1. Al_Hf in the TiN(001)–m-HfO$_{2}$(010)–TiN(001) capacitor stack with 7.5 surplus O per nm², 7-fold O-coordinated site in m-HfO$_{2}$, 10.8 Å from the electrode's outermost plane at interface 2, 9.4×10¹³ cm⁻²: DFT-HSE06 (remark: one site in one model) charge state adopted at the electrode's Fermi energy -1 e, Bader charge transfer from defect to electrode, in electrons gained by the electrode -0.41, minimum bond length at the Al atom (Al–O bond) 1.86 Å, charge state of the Al atom by Bader charge partitioning 2.59 e